[DFT-r2SCAN] VMoIrAu [Pmmm]: formation energy per atom = -0.10 eV atom⁻¹
[r2SCAN+rVV10+SOC] CaGaAlS4 [P4/nbm]: orientationally averaged effective hole mass (harmonic average) = 0.781 mₑ